DFT results

* Sc2Ni3Si (R-3m): r²SCAN mean atoms-in-molecules (AIM) charge on Sc 1.51 e, mean atoms-in-molecules (AIM) charge on Ni -0.85 e, mean atoms-in-molecules (AIM) charge on Si -0.47 e
* CaC2O2N2 (R3c): r²SCAN mean atoms-in-molecules (AIM) charge on Ca 1.66 e, mean atoms-in-molecules (AIM) charge on C 1.86 e, mean atoms-in-molecules (AIM) charge on O -1.33 e, mean atoms-in-molecules (AIM) charge on N -1.36 e
* quaternary Heusler MnFeNiGa (F-43m): r²SCAN mean atoms-in-molecules (AIM) charge on Mn 0.52 e, mean atoms-in-molecules (AIM) charge on Fe -0.08 e, mean atoms-in-molecules (AIM) charge on Ni -0.50 e, mean atoms-in-molecules (AIM) charge on Ga 0.06 e
* Cr2MnFe (Pmmm): r²SCAN mean atoms-in-molecules (AIM) charge on Cr 0.23 e, mean atoms-in-molecules (AIM) charge on Mn 0.08 e, mean atoms-in-molecules (AIM) charge on Fe -0.55 e
* KCe2Se4 (Imma): r²SCAN+rVV10 mean atoms-in-molecules (AIM) charge on K 0.80 e, mean atoms-in-molecules (AIM) charge on Ce 1.86 e, mean atoms-in-molecules (AIM) charge on Se -1.13 e
* NpSn3 (Pm-3m): r²SCAN mean atoms-in-molecules (AIM) charge on Np 1.22 e, mean atoms-in-molecules (AIM) charge on Sn -0.41 e
* Li2PbThTe4 (P2/m): r²SCAN+rVV10 mean atoms-in-molecules (AIM) charge on Li 0.91 e, mean atoms-in-molecules (AIM) charge on Pb 0.77 e, mean atoms-in-molecules (AIM) charge on Th 2.04 e, mean atoms-in-molecules (AIM) charge on Te -1.16 e
* AuCrS2 (R3m): r²SCAN mean atoms-in-molecules (AIM) charge on Au 0.25 e, mean atoms-in-molecules (AIM) charge on Cr 1.39 e, mean atoms-in-molecules (AIM) charge on S -0.82 e
* Mg3RhAu2 (P4/mmm): r²SCAN mean atoms-in-molecules (AIM) charge on Mg 1.61 e, mean atoms-in-molecules (AIM) charge on Rh -1.77 e, mean atoms-in-molecules (AIM) charge on Au -1.53 e
* YRh2Zn10 (Fmmm): r²SCAN mean atoms-in-molecules (AIM) charge on Y 1.71 e, mean atoms-in-molecules (AIM) charge on Rh -0.78 e, mean atoms-in-molecules (AIM) charge on Zn -0.01 e
* Rb2SrUS4 (P2/m): r²SCAN+rVV10 mean atoms-in-molecules (AIM) charge on Rb 0.80 e, mean atoms-in-molecules (AIM) charge on Sr 1.52 e, mean atoms-in-molecules (AIM) charge on U 2.13 e, mean atoms-in-molecules (AIM) charge on S -1.31 e
* Ti4WRh3 (P4/mmm): r²SCAN mean atoms-in-molecules (AIM) charge on Ti 1.38 e, mean atoms-in-molecules (AIM) charge on W -1.22 e, mean atoms-in-molecules (AIM) charge on Rh -1.43 e
* LaRh2GeN (Cmcm): r²SCAN mean atoms-in-molecules (AIM) charge on La 1.73 e, mean atoms-in-molecules (AIM) charge on Rh -0.27 e, mean atoms-in-molecules (AIM) charge on Ge 0.18 e, mean atoms-in-molecules (AIM) charge on N -1.37 e
* TmRhIn (P-62m): r²SCAN mean atoms-in-molecules (AIM) charge on Tm 1.58 e, mean atoms-in-molecules (AIM) charge on Rh -1.52 e, mean atoms-in-molecules (AIM) charge on In -0.06 e
* NiIrCu (Cmcm): r²SCAN mean atoms-in-molecules (AIM) charge on Ni 0.18 e, mean atoms-in-molecules (AIM) charge on Ir -0.31 e, mean atoms-in-molecules (AIM) charge on Cu 0.13 e
* MgIrP (P21/c): r²SCAN mean atoms-in-molecules (AIM) charge on Mg 1.64 e, mean atoms-in-molecules (AIM) charge on Ir -1.25 e, mean atoms-in-molecules (AIM) charge on P -0.39 e